## monoclinic FH₃KO₄P (P2₁/c, No. 14)
HSE06 results
calculated minimum direct band gap: 7.71 eV
calculated electronic band gap Eg with SOC included: 7.71 eV

## monoclinic Br₄Cs₂F₂Ti (C2/m, No. 12)
HSE06 results
calculated minimum direct band gap: 2.88 eV
calculated electronic band gap Eg with SOC included: 2.80 eV

## hexagonal AlCoGd₃S₇ (P6₃, No. 173)
HSE06 results
calculated minimum direct band gap: 2.51 eV

## monoclinic C₁₁H₈Br₃HgN₃O (C2/m, No. 12)
r2SCAN+rVV10 results
calculated minimum direct band gap: 2.16 eV
calculated electronic band gap Eg with SOC included: 2.17 eV

## MnPuO4 (Cmmm)
HSE06 results
calculated minimum direct band gap: 0.88 eV

## Cd(VO)2(PO4)2 (P21/c)
r2SCAN+U results
calculated minimum direct band gap: 1.91 eV

## triclinic Ho₃NbO₇ (P-1, No. 2)
HSE06 results
remark: 4f levels left out
calculated minimum direct band gap: 4.46 eV

## C6H9Br2IN2 (P-1)
HSE06 results
calculated minimum direct band gap: 3.10 eV
calculated electronic band gap Eg with SOC included: 2.89 eV
calculated lowest direct bandgap including spin-orbit interaction: 2.96 eV